Calculated properties

## Ti3Co2Cu2Sb4 [P-4m2], (110) surface, no spin
r2SCAN results
surface formation energy: 1.41 J/m2

## AgGe2Br5(401) [No. 12]
r²SCAN+rVV10 results
surface formation energy: 0.17 J/m2

## MnCu3(001) [No. 123]
r2SCAN results
surface formation energy: 1.89 J/m2

## ordered Mg0.25Zn0.75O(010) [No. 31]
r2SCAN results
surface formation energy: 1.14 J/m2

## Pd5Ag3Au4(001) [No. 115]
r2SCAN results
surface formation energy: 1.34 J/m2

## ordered K3Ta1.5Nb1.5O12B2(0001) [No. 189]
r2SCAN results
remark: may be polar
surface formation energy: 1.03 J/m2

## Ca7LaPt2(010) [No. 12]
r2SCAN results
surface formation energy: 0.45 J/m2

## SiO2 (silicon dioxide) [No. 9], (11-3) surface
r2SCAN results
remark: may be polar
surface formation energy: 1.81 J/m2
experiment: SiO2 (amorphous): mean surface energy = 0.259 J/m² (296 K, heat of solution)